| Compound | Space group | System | Method | Result |
|---|---|---|---|---|
| LaBi3Te6 | R3m, No. 160 | - | DFT-r2SCAN | volume 37.4 Å³/atom |
| CdAs2(100) surface | I4122, No. 98 | - | band alignment in G0W0 (on r²SCAN's bands) | ionisation energy by G0W0 5.91 eV; electron affinity by G0W0 4.97 eV |
| Zr4PtGa | I422 | (310) surface | DFT-r2SCAN | work function 3.81 eV |
| KNa2GdBr6 | P21, No. 4 | - | r²SCAN+U ΔSCF, scaled to measurement | estimated energy of Ce³⁺'s lowest 4f-5d absorption 3.50 eV |